Simulation summary

Formula  Functional  Remark  d_reactant(Ru-Cl), leaving ligand [angstrom]  Total WMBO to the leaving ligand  Relaxed force constant of the breaking bond [N/m]  sum of Bader atomic charges over the leaving ligand in the reactant [e]  Electronic dissociation energy to frozen fragments [kJ mol⁻¹]
gas-phase reaction RuCl4 → RuCl3 + Cl  PBE0-D3(BJ)  a ground state's spin is unsure  2.170  0.92  290  -0.33  308